compound & symmetry & case & functional & result \\
\hline
NiCu & - & (11-20) film, about 7 Å thick ({110} on the underlying cubic axes), with Pt for the outermost Cu & DFT-PBEsol & mean nearest-neighbor separation 2.438 Å; out-of-plane distance between the outermost atoms 6.380 Å; nearest-neighbour distance from a substitution site to the rest of the slab 2.492 Å \\
HfVS$_4$ & P2/m & sheet, 1 layer & PBE+D3(BJ) & mean nearest-neighbor separation 2.424 Å; out-of-plane distance between the outermost atoms 2.985 Å; lattice parameter a 3.424 Å; unit-cell edge length b 5.945 Å \\
NaO$_3$Cl & P2$_1$/m & (001) face, 12.4 Å film & DFT-PBEsol & mean nearest-neighbor separation 1.700 Å; film thickness t from the outermost nuclear positions 11.42 Å; minimum interatomic distance 1.480 Å \\
LaSi2TaO8 & I-4m2 & (100) surface, 3.4 Å film & DFT-PBEsol & mean nearest-neighbor separation 1.735 Å; film thickness t from the outermost nuclear positions 2.607 Å; minimum interatomic distance 1.617 Å \\
zirconium diboride & - & (11-20) film, about 9 Å thick, with Ti for the outermost Zr & DFT (LDA) & mean nearest-neighbor separation 1.974 Å; out-of-plane distance between the outermost atoms 7.626 Å; nearest-neighbour distance from a substitution site to the rest of the slab 2.403 Å \\
TiTaWMo & Cmm2 & (010) face, 4.5 Å film & DFT (LDA) & mean nearest-neighbor separation 2.534 Å; film thickness t from the outermost nuclear positions 2.226 Å; minimum interatomic distance 2.425 Å \\
Hf2ZrSe6 & P-31m & sheet, 3 layers & PBE+D3(BJ) & mean nearest-neighbor separation 2.673 Å; out-of-plane distance between the outermost atoms 15.34 Å; mean layer spacing 6.078 Å \\
HfZrNbN$_3$ & P3m1 & (11$\bar{2}$0) face, 6.3 Å film & DFT-r2SCAN & mean nearest-neighbor separation 2.112 Å; film thickness t from the outermost nuclear positions 4.990 Å; minimum interatomic distance 2.060 Å \\